HSE06 hybrid DFT run on In7P2As3Sb2 in No. 160, -2.25% uniaxial strain along [1-100] finished: strain energy per atom = 3.902 meV per atom, uniaxial normal stress (compression negative) = -1.767 GPa
PBEsol+DMFT run on HfTiNbAu in P4mm finished: max. long-lived d moment (PM state) = 0.176 Bohr magnetons, maximum short-time (τ = 0) d-shell moment = 1.753 Bohr magnetons, quasiparticle mass enhancement factor m*/mb = 1.121
HSE06+BSE run on ZnN6 in No. 5, +3% uniaxial strain along [100] finished: ground-state direct-exciton binding energy = 2.278 eV, refractive index at 589 nm including excitonic effects = 1.849
DFT (PBEsol) run on InGa2AlSb4 in No. 82, +1% uniaxial strain along [110] finished: calculated lowest direct band-gap energy E_dir = 0.201 eV
r2SCAN-L run on CoAsTe in No. 31, on the lattice of IrAsTe finished: N(E) within ~0.2 eV of EF = 0.212 states/eV per atom
DFT (PBEsol) run on AgCuCo2O4 in P-6m2 finished: Debye temperature from elastic wave velocities = 455.8 K
HSE06 hybrid DFT run on Mg2AgZn2Hg in No. 12, +0.75% biaxial strain in the (001) plane finished: calculated band gap = 0.00 eV
SCAN run on LaRuC2 in No. 63 (remark: doubtful: it includes the strain energy of another functional's geometry) finished: formation energy from the elements = -0.29 eV/atom